{"compound": "quartz (silica)", "space_group": "P3221", "method": "non-SCC DFTB (tight binding)", "energy relative to the P212121 phase [meV/atom]": -1.78}